First-principles data

thallium indium sulfide (TlInS₂) [R3̄m]
functional: an estimate of the branch point (r2SCAN)
height of the branch point above the valence-band top: 0.33 eV

orthorhombic zinc germanium dinitride [Pna2₁]
functional: an estimate of the branch point (r2SCAN)
height of the branch point above the valence-band top: 1.92 eV

Ba₃Sn₂O₇ [I4/mmm]
functional: an estimate of the branch point (r2SCAN)
height of the branch point above the valence-band top: 2.71 eV

ordered ZnSe₀.₂₅S₀.₇₅ [R3m]
functional: an estimate of the branch point (r2SCAN)
height of the branch point above the valence-band top: 1.17 eV

chalcopyrite zinc germanium diarsenide
functional: an estimate of the branch point (r2SCAN)
height of the branch point above the valence-band top: -0.04 eV

Cd5SeS4 [I-4]
functional: an estimate of the branch point (r2SCAN)
height of the branch point above the valence-band top: 1.45 eV

distorted antiperovskite Ca₃AsN
functional: an estimate of the branch point (r2SCAN)
height of the branch point above the valence-band top: 0.70 eV

MgGa₂GeO₆ [P2₁/c]
functional: an estimate of the branch point (r2SCAN)
height of the branch point above the valence-band top: 2.84 eV

Mg₃Ga₂Se₆ [R3]
functional: an estimate of the branch point (r2SCAN)
height of the branch point above the valence-band top: 1.29 eV

Ba₂Zn₃As₂O₂ [I4/mmm]
functional: an estimate of the branch point (r2SCAN)
height of the branch point above the valence-band top: 0.36 eV

beta-gallium mononitride
functional: an estimate of the branch point (r2SCAN+rVV10)
height of the branch point above the valence-band top: 1.82 eV

GaGeO₃ [P2₁/c]
functional: an estimate of the branch point (r2SCAN)
height of the branch point above the valence-band top: 1.44 eV